{"formula": "CuCs3F6", "sg": "P-1", "case": "external pressure of 6 GPa", "xc": "PBEsol+SOC", "maximum local spin moment [Bohr magnetons]": 1.075, "maximum magnitude of the site-projected orbital moment [Bohr magnetons]": 0.092}
{"formula": "MnHfCl6", "sg": "R-3", "xc": "r2SCAN+rVV10", "maximum local spin moment [Bohr magnetons]": 4.550}
{"formula": "V2S3Te", "sg": "P3m1", "xc": "HSE12s", "maximum local spin moment [Bohr magnetons]": 1.761}
{"formula": "FeCu2I4", "sg": "I-42m", "xc": "DFT (r2SCAN)", "maximum local spin moment [Bohr magnetons]": 3.454}